wurtzite ZnO doped with 8.33% Be on the cation sites, (0001) film, biaxial strain ε = +3%, one quasi-random cation arrangement in a Zn44Be4O48 cell | DFT-r2SCAN (remark: not checked against measurements) | kt2 (electromechanical coupling) 15.7 %